We ran r²SCAN on an O atom (bonded to 1 In, 1 Ga and 2 Zn; 2.73 Å from the defect) at an O vacancy (charge +2; the missing O was bonded to 2 In and 1 Ga; nearest metals In at 2.0 Å, Ga at 2.1 Å, Ga at 2.5 Å, In at 2.7 Å and Ga at 3.3 Å) in amorphous InGaZnO4 (cooled at 3 K/ps) (remark: not checked against measurements; a learned potential made the glass; without the cell's charged background, about 0.2 eV higher per unit of positive charge; with the core hole its sign may differ) and found that its initial-state contribution to the O 1s binding energy shift from the average over O atoms in the defect-free film is 0.08 eV and its ΔEB(O 1s, initial state) with respect to the same site in the defect-free cell is 0.19 eV. When the recoil ejection of AlF from the surface of fluorinated α-Al2O3(0001), with 15.3 bridging F per nm², then modified (O replaced by 2 F: 0.7 per nm²) (kick along the outward normal to the group AlF as a whole, which has 3 Al-F bonds to the surface and whose Al lies 1.63 Å below the highest atom, 1.37 nm² cell at 0 K, one trajectory after a recoil of 17.78 eV) is calculated with r²SCAN molecular dynamics, the potential energy gained by the system at time 77.67 fs is 14.82 eV and the potential energy gained by the system at time 104.21 fs is 13.84 eV. When an ordered monolayer of the phosphonic acid C12H27O3P (R-PO(OH)2 → RPO3H* + ½ H2, R = dodecyl) on adsorbate-free θ-phase TaN(0001) with Ta as the top layer (3.84 molecules per nm², 2 per cell) is calculated with BEEF-vdW on rev-vdW-DF2 geometries (remark: not checked against measurements; the uncoated surface has a lower, rebuilt form; a head's P has sunk onto the metal, so it's no plain phosphonate; a packing with broken molecules is lower, so the layer may not last; a proton has passed between the heads, so the equation gives their average form), the grafting energy per molecule from the vapour onto the ungrafted surface (favourable when negative) is -3.51 eV. When atomic F adsorbed on Si-terminated TaSi2(10-12) precovered with 15.7 F per nm² (1.53 nm² cell) is calculated with rev-vdW-DF2 (remark: the surface itself rearranges; the layer rearranges into a higher form than its reference, and a lower one may exist; the layer has a lower arrangement that the search missed; the search may have missed a lower arrangement of the layer; may include a further rebuilding of the surface), the shortest F–Si bond length between adsorbate and surface is 1.59 angstrom. We ran r²SCAN molecular dynamics on the recoil ejection of I from the surface of H-passivated Si(111) (one H per top-layer Si) after substitution of I for H at 2.6 nm⁻² (kick along the outward normal to the I atom, which has 1 I-Si bond to the surface and is outermost, 1.15 nm² cell at 0 K) (remark: this method missed its lab check on differences between elements' cohesive energies) and found that its recoil ejection threshold is 4.13 eV and its ratio of the recoil energy threshold to the removal energy with atoms held fixed is 1.34. We ran PBEsol on HSE06 geometries on the Sc_Hf–V_O center in monoclinic hafnium dioxide (charge 0, spin 1/2, on the O site with 3 Hf at a mean 2.08 Å, about C1 symmetry, nucleus: Sc with 6 O at 2.05 to 2.23 Å, part of the defect, 4.1 Å from the atom with the most spin) (remark: transition-metal guests' couplings missed their lab check) and found that its isotropic component of the ⁴⁵Sc hyperfine interaction is 56.3 MHz and its ⁴⁵Sc dipolar hyperfine coupling constant T (A∥ = a_iso + 2T) is 9.34 MHz. When Si-N bond breaking by H2O (NH3-assisted, aqueous, Si3N4 cluster model Si(OH)3-NHSi(OH)3) (3 further explicit waters, etchant at 1 mol/L, associative path) is calculated with LC-ωPBE-D3(BJ)/SMD//B3LYP-D4 (remark: this method missed its lab check; the change with temperature is unreliable; ωB97M-V's Si-N barriers are far below those from measured etch rates), the log10 of the pseudo-first-order Eyring rate constant per bond in s⁻¹ at 80 °C and 1 mol/L etchant is 2.8. When the gas-phase protolysis Si(CH3)2(OH)2 + H2O → Si(CH3)(OH)3 + CH4 is calculated with transition-state theory with Eckart tunneling on ωB97M-V//ωB97X-D3(BJ) (remark: this method missed its lab check on rates), the log₁₀ of the rate coefficient in cm³ molecule⁻¹ s⁻¹ at 100 °C in the high-pressure limit is -37.7, the log₁₀ of the rate coefficient in cm³ molecule⁻¹ s⁻¹ at 200 °C in the high-pressure limit is -32.9, the log₁₀ of the rate coefficient in cm³ molecule⁻¹ s⁻¹ at 300 °C in the high-pressure limit is -29.7 and the log₁₀ of the rate coefficient in cm³ molecule⁻¹ s⁻¹ at 400 °C in the high-pressure limit is -27.5. We ran transition-state theory on ωB97M-V//r²SCAN+rVV10 on the reaction CoCp(CO)2 → Co(C5H5)(CO)* + CO (neutral ligand's displacement) on α-cristobalite SiO2(101) with 4.9 single Si-OH groups per nm² (1.63 nm² cell) (remark: not checked against measurements) and found that its common logarithm of the rate constant in s⁻¹ for the adsorbed reactant to cross the barrier at 300 °C is -1.1 and its common logarithm of the rate constant in s⁻¹ for the adsorbed reactant to cross the barrier at 400 °C is 1.1. When a C atom (in CO; bonded to O, and to 3 Pd of the surface) of reacted Mo(CO)6 (split into C5MoO5 (on Pd) and CO (on Pd)) on clean Pd(111) (coverage 0.95 per nm²) is calculated with r²SCAN ΔSCF on r²SCAN+rVV10 geometries (remark: its lab check passed, but had no case like this; other products may be lower), the C 1s core-level binding energy (CLBE, Fermi-level reference, aligned to one measured peak) is 285.60 eV. We ran HSE06-D3(BJ)//r²SCAN+rVV10 on the reaction O-H* + O-Ta(NtBu)(NEt2)2* → (O)2Ta(NtBu)(NEt2)* + HNEt2 (later ligand exchange; following O-H* + Ta(NtBu)(NEt2)3 → O-Ta(NtBu)(NEt2)2* + HNEt2; the grafted Ta is bonded to one O and one OH of the surface) on hydroxylated hexagonal La2O3(0001), with 10.0 OH per nm² (1.20 nm² cell) (remark: not checked against measurements; may be largely strain; other bonds change too) and found that its reaction energy ΔEr to the isolated products is 1.24 eV, its pre-desorption reaction energy (to adsorbed products) is 0.22 eV and its desorption energy of the gaseous product is 1.03 eV. We ran HSE06 on r²SCAN geometries on a Ga atom (with a share of the trapped electrons; neighbours O at 1.86, 1.87 and 1.92 Å; nearest metal Ga at 2.63 Å; 1.62 Å from the defect) at an O vacancy (charge 0; the missing O was bonded to 2 Ga and 1 Zn; nearest metals Ga at 1.5 Å, Ga at 1.6 Å, Zn at 2.3 Å, Zn at 3.3 Å and Ga at 3.6 Å) in amorphous Ga-Zn mixed oxide with a molar Ga-to-Zn ratio of 1:1 (remark: such values missed their lab check; a learned potential made the glass) and found that its ⁷¹Ga quadrupole coupling constant (C_Q) is 17.9 MHz and its electric-field-gradient (EFG) asymmetry η is 0.54. We ran DD-RSH-CAM on Pd on In's site in In3AlAs4 (P-43m) (an ordered alloy) and found that its FWHM at room temperature of the luminescence from electron capture by a centre of charge 0 is 0.22 eV. We ran r²SCAN on HSE06 geometries on C on P's site next to a vacancy of P in zinc-blende InP (F-43m) (charge +1, spin 1/2, about Cs symmetry, nucleus: P with 4 In at 2.53 to 2.58 Å, 2.53 Å from the atom with the most spin) (remark: this charge is never the stable one) and found that its Voronoi atomic spin population ρ is 0.043 electrons. We ran r²SCAN on an O atom (bonded to 2 In and 2 Zn; 3.06 Å from the defect) at interstitial H (charge -1; as a hydroxyl; nearest metals Zn at 2.2 Å, Zn at 2.4 Å, Zn at 2.5 Å, Zn at 2.5 Å and Zn at 2.6 Å) in amorphous In-Zn oxide (In:Zn = 1:2) (remark: not checked against measurements; a learned potential made the glass; it may ionize in a larger cell; metals trap two of the electrons, and in HSE06 such forms are almost never as stable as charge +1; includes a lasting rearrangement of the glass; without the cell's charged background, about 0.2 eV higher per unit of positive charge; with the core hole its sign may differ) and found that its initial-state contribution to the O 1s binding energy shift from the average over O atoms in the defect-free film is 0.52 eV and its ΔEB(O 1s, initial state) with respect to the same site in the defect-free cell is -0.07 eV. When the deposition of ZrSi2(s) from ZrBr4(g) and 4 SiH3CH3(g), releasing 2 SiBr2(g), 4 H2(g) and 4 CH4(g) is calculated with optB88-vdW//rev-vdW-DF2 (remark: this method missed its lab check, putting depositions too far uphill), the electronic energy change of the reaction, ΔE is 2.19 eV, the ΔG at 200 °C with each gas at 1 bar is -0.47 eV, the ΔG at 300 °C with each gas at 1 bar is -1.01 eV and the ΔG at 400 °C with each gas at 1 bar is -1.55 eV. When the reaction N2H4* → 2 NH2* on Ru(0001) precovered with 1.9 chd per nm² (1.59 nm² cell, chd: 1,3-cyclohexadiene) is calculated with optB88-vdW//rev-vdW-DF2 (remark: the same calculation in rev-vdW-DF2 missed its lab check on clean surfaces' barriers; the clean surface's cell may differ in width), the change in transition-state energy from the clean surface, with both energies relative to the gas is 0.34 eV. When (Ca, Sn)-codoped w-GaN with Ca on 4.17% and Sn on 4.17% of cation sites (stress-free, one quasi-random Ga44Ca2Sn2N48 cell) is calculated with LDA (remark: the same calculation in r2SCAN+rVV10 missed its lab check), the optical dielectric constant normal to the c-axis is 5.84 and the εzz^∞ (z ∥ c) is 6.00. We ran r²SCAN on the C_N–C_N center in BN (boron nitride) (F-43m, No. 216) (charge 0, atom: N with 4 B at 1.57 to 1.60 Å, 2.6 Å from the defect) and found that its ground-state q_Bader(N) is -2.15 e and its N Bader charge variation ΔQ with respect to the perfect lattice is 0.04 e. We ran transition-state theory on HSE06-D3(BJ)//r²SCAN+rVV10 on the reaction O-H* + GaMe3 → O-GaMe2* + CH4 (first ligand exchange) on hydroxylated bixbyite In2O3(111), with 3.4 bridging OH per nm² (1.78 nm² cell) (remark: r2SCAN+rVV10 missed its lab check on barriers; a higher saddle may lie on the way) and found that its common logarithm of the rate constant in s⁻¹ for the adsorbed reactant to cross the barrier at 100 °C is 0.2, its common logarithm of the rate constant in s⁻¹ for the adsorbed reactant to cross the barrier at 200 °C is 2.9, its common logarithm of the rate constant in s⁻¹ for the adsorbed reactant to cross the barrier at 300 °C is 4.6 and its common logarithm of the rate constant in s⁻¹ for the adsorbed reactant to cross the barrier at 400 °C is 5.9. When an O atom (bonded to 3 Zr at 2.02 to 2.09 Å; 2.3 Å from the defect's centre; 5.2 Å into the amorphous Hf0.5Zr0.5O2 from the interface) at an O vacancy (charge 0; 5.6 Å into the amorphous Hf0.5Zr0.5O2 from the interface) in a stack of amorphous Hf0.5Zr0.5O2 film on amorphous SiO2 is calculated with r²SCAN ΔSCF on HSE06 geometries (remark: atoms' shifts narrowly missed their lab check; one small model of the interface; includes a wider rearrangement of the stack), the defect-induced shift in the O 1s binding energy of the same atom is 0.04 eV. We ran PBEsol on r²SCAN+rVV10 geometries on a ferroelectric o-phase (Pca21) Hf0.5Zr0.5O2 (111) layer between two grounded Ru (0001) contacts (6 cation planes thick, ordered alloy, hcp Ru strained to fit the film, abrupt single-domain model, polarization counted from cubic fluorite, with Al in place of the metal of the electrode's first plane at its top interface, polarized away from the top interface) (remark: not checked against measurements) and found that its out-of-plane electric field Ez inside the film (negative if antiparallel to P) is 5.5 MV/cm. We ran r²SCAN on the Ca_Ga–F_i center in wurtzite gallium(III) nitride (P6_3mc, No. 186) (charge -1, C1 symmetry, local vibrational mode: the 2nd highest of 9, mostly of atoms other than the defect's F) (remark: may lie within the host's longitudinal optical band) and found that its ν_harm is 785 cm^-1 and its harmonic frequency ω with nitrogen-15 substituted for one nitrogen-14 atom at a distance of 2.33 Å from the defect's fluorine is 765 cm^-1. When a Zn atom (neighbours O at 1.90, 2.17 and 2.17 Å; H at 1.57 Å; nearest metal Zn at 2.82 Å; 1.57 Å from the defect) at interstitial H (charge -1; as H on metal; nearest metals Zn at 1.6 Å, Zn at 1.8 Å, Ga at 2.5 Å, Zn at 3.1 Å and In at 3.2 Å) in amorphous In-Ga-Zn-O (In:Ga:Zn = 1:3:6) is calculated with HSE06 ΔSCF on r²SCAN geometries (remark: not checked against measurements; a learned potential made the glass; usually not the lowest form at this charge; without the cell's charged background, about 0.2 eV higher per unit of positive charge), the core-electron binding energy shift ΔCEBE of Zn 2p from the Zn mean in the defect-free film is 0.23 eV.